DFT results

Within LAK ΔSCF on r2SCAN geometries, the O atom (of those within 4 Å) whose 1s level changes most at interstitial H (charge -1) in amorphous InGaZnO₄ with a low mass density of 5.24 g cm⁻³ (remark: not checked against measurements; a learned potential made the glass; some sites aren't minima in HSE06; some sites include a lasting rearrangement of the glass; most sites probably have a lower form) is found to have a 1σ scatter in ΔE_B(O 1s) over 32 sites of 0.45 eV.